DFT results

1. TaP in P-6m2, +1.2% biaxial strain in the (0001) plane: DFT (PBE) V/N 16.2 Å^3/atom